Calculated properties

According to HISS, MnRu4Pb3 (space group I4/mmm) (+1.6% (001) biaxial strain, out-of-plane dimension fixed) has an average DOS within approximately ±0.4 eV of the Fermi level of 0.323 states/eV per atom and a largest atomic spin magnetic moment of 4.495 μ_B. At the r2SCAN level, Li3NpS4 (space group Fmmm) shows an average DOS within approximately ±0.4 eV of the Fermi level of 0.310 states/eV per atom, a spin polarization near EF of 99.71 % and a largest atomic spin magnetic moment of 2.560 μ_B. According to PBEsol, CaV2S4 (space group Pnma) (remark: doubtful: the average over energy may be far from the value at the Fermi level itself, and can even change the other way) has an average DOS within approximately ±0.4 eV of the Fermi level of 0.643 states/eV per atom. At the PBEsol level, Pb3TaTi2O9 (space group P-3m1) shows an average DOS within approximately ±0.4 eV of the Fermi level of 0.248 states/eV per atom. At the v2-sregTM level, TiW2Mo3Co7 (space group R3m) shows an average DOS within approximately ±0.4 eV of the Fermi level of 1.223 states/eV per atom, a spin polarization near EF of -13.39 % and a largest atomic spin magnetic moment of 1.293 μ_B. According to MS2, Fe2Mo (space group P63/mmc) (-0.75% biaxial strain in the (11-20) plane) has an average DOS within approximately ±0.4 eV of the Fermi level of 1.013 states/eV per atom, a spin polarization near EF of -0.36 % and a largest atomic spin magnetic moment of 1.526 μ_B. According to LDA, VSn4Te10 (space group P-3m1) has an average DOS within approximately ±0.4 eV of the Fermi level of 0.768 states/eV per atom, a spin polarization near EF of 21.48 % and a largest atomic spin magnetic moment of 2.369 μ_B. At the r2SCAN level, MgZnCu2N (space group P4/mmm) shows an average DOS within approximately ±0.4 eV of the Fermi level of 0.319 states/eV per atom.